{"compound": "zirconium titanium nitride ZrTiN2", "space_group": "P4/mmm, No. 123", "system": "(110)-plane biaxial strain: +0.5%", "method": "GGA-PBE", "electronic DOS in a window of about ±0.2 eV centered on the Fermi energy [states/eV per atom]": 0.413, "⟨vF⟩ [10⁵ m/s]": 7.357, "energy relative to the unstrained structure [meV per atom]": 1.060, "avg. in-plane stress (+ = tension) [GPa]": 2.984}